## pristine W(110), F atom (bonded to 3 W of the surface; one of 2 alike) of reacted SF6 (split into FS (on W) and 5 × F (on W)), at a coverage of 0.88/nm²
r2SCAN+rVV10 results
remark: other products may be lower
minimum F–W bond distance to the substrate: 2.10 Å
max. F-W bond length (adsorbate-substrate): 2.43 Å
vertical distance above the highest heavy atom of the adsorbate-free surface: 1.5 Å